DFT results

According to r2SCAN molecular dynamics, the recoil ejection of HfBr from the surface of initially bare monoclinic HfO2(-111), then modified (O replaced by 2 Br: 0.8 per nm²) (kick along the outward normal to the group HfBr as a whole with ligands that it shared with its neighbours, which has 6 Hf-O and 1 Br-Hf bonds to the surface and whose Hf lies 2.67 Å below the highest atom, 1.31 nm² cell at 0 K) (remark: not checked against measurements) has an outward kinetic energy left to the HfBrO2 once it has escaped (estimated after a recoil of 30.61 eV) of 11.60 eV.